HfZrTiAlN (Amm2), 1:1 superlattice; r2SCAN; density of electronic states g(E) within roughly 0.4 eV on either side of the Fermi level 0.513 states/eV per atom
Nb$_2$Fe (I4/mcm); MS-PBEl; density of electronic states g(E) within roughly 0.4 eV on either side of the Fermi level 1.094 states/eV per atom
Sc6Ru4FeCo (P4/mmm), 1 + 1 superlattice; AM05 (remark: doubtful); density of electronic states g(E) within roughly 0.4 eV on either side of the Fermi level 0.884 states/eV per atom
TiWMoCo (Imm2); r2SCAN; density of electronic states g(E) within roughly 0.4 eV on either side of the Fermi level 0.754 states/eV per atom; spin polarization ratio near the Fermi energy 22.06 %; maximum atom-resolved spin moment 1.626 μ_B
Ta$_2$Rh$_2$Cu$_2$Ni$_3$Pt$_3$ (R3m), 2:2 superlattice; r2SCAN+rVV10; density of electronic states g(E) within roughly 0.4 eV on either side of the Fermi level 0.892 states/eV per atom
ordered Cd$_{0.5}$Hg$_{0.5}$O (Pmma), 1:1 superlattice; mBEEF; density of electronic states g(E) within roughly 0.4 eV on either side of the Fermi level 0.152 states/eV per atom
BaSrNi$_2$S$_6$ (P-6m2), 1:1 superlattice; r2SCAN (remark: doubtful: the average over energy may be far from the value at the Fermi level itself, and can even change the other way); density of electronic states g(E) within roughly 0.4 eV on either side of the Fermi level 0.370 states/eV per atom
Mn$_2$Cu$_5$Ni$_5$ (Pmc2$_1$), 2:2 superlattice; PBEsol; density of electronic states g(E) within roughly 0.4 eV on either side of the Fermi level 0.951 states/eV per atom; spin polarization ratio near the Fermi energy -17.36 %; maximum atom-resolved spin moment 3.139 μ_B